Computed values

| Compound | Space group | Functional | Result |
|---|---|---|---|
| Al2AsBP2 | P3m1, trigonal | PET-MAD-S 1.6 (machine-learned potential) | shear modulus (Hill average) 59.31 GPa; Young's modulus (Hill average) 146.3 GPa; elastic constant C11 167.9 GPa; elastic constant C12 51.03 GPa; elastic constant C13 40.36 GPa; elastic constant C33 230.8 GPa |
| C2CrN2W3 | P3m1, trigonal | rSCAN | calculated band gap 0.0 eV |